Formula, Space group, System, Functional, Remark, Result
ScAu2Si, Cmcm, -, DFT-PBEsol, -, D(E) averaged from about 0.2 eV below to about 0.2 eV above E_F 0.397 states/eV per atom
Hf6ZnSn2, -, "thin film exposing the (10-10) face, approximately 13 Å thick, indexed in the ordered unit cell, with Sb on the outermost Sn sites", DFT (LDA), -, D(E) averaged from about 0.2 eV below to about 0.2 eV above E_F 0.947 states/eV per atom
TaCo(10-10) slab, P63/mmc, t_film = 12.9 Å, DFT-PBEsol, -, D(E) averaged from about 0.2 eV below to about 0.2 eV above E_F 1.290 states/eV per atom
BaCo2Ga5(010) slab, Immm, t_film = 6.9 Å, hybrid DFT (HSE06), doubtful, D(E) averaged from about 0.2 eV below to about 0.2 eV above E_F 0.320 states/eV per atom
V2GeO6(100) slab, C2/m, t_film = 20.6 Å, DFT (r2SCAN), -, D(E) averaged from about 0.2 eV below to about 0.2 eV above E_F 0.277 states/eV per atom; spin polarization ratio near the Fermi energy 100 %; largest local magnetic moment (spin contribution) 1.040 μ_B
HfTiSe4, C2/m, "2D form, 1 monolayer", optPBE-vdW, -, D(E) averaged from about 0.2 eV below to about 0.2 eV above E_F 0.199 states/eV per atom
MgYAl4(100) slab, Immm, t_film = 4.5 Å, DFT-PBEsol, -, D(E) averaged from about 0.2 eV below to about 0.2 eV above E_F 0.554 states/eV per atom
WPd4, -, "thin film exposing the (001) face, roughly 8 Å in thickness, outermost Pd sites occupied by Ag", rev-vdW-DF2, -, D(E) averaged from about 0.2 eV below to about 0.2 eV above E_F 1.046 states/eV per atom